Calculated properties

harmonic transition-state theory on r2SCAN+rVV10//rev-vdW-DF2 predicts that the reaction MoHCp(CO)3* → MoHCp(CO)2* + CO* on Mo(110) precovered with 9.1 CO per nm² (1.75 nm² surface supercell) (remark: the same calculation in rev-vdW-DF2 missed its lab check on clean surfaces' barriers; the saddle has no imaginary mode on a rigid slab; any barrier to entering the layer is left out; may be too fast, as any rise to the separated fragments isn't counted) has a log10 of the reactive sticking probability at 300 °C, assuming no blocking by the layer of 0.0.
harmonic transition-state theory on optB88-vdW//rev-vdW-DF2 predicts that the reaction H2O* → OH* + H* on Ru(0001) precovered with 2.9 PF3 per nm² (1.02 nm² cell) (remark: the same calculation in rev-vdW-DF2 missed its lab check on clean surfaces' barriers; any barrier to entering the layer is left out) has a log10 of the reactive sticking probability at 300 °C, assuming no blocking by the layer of -3.6.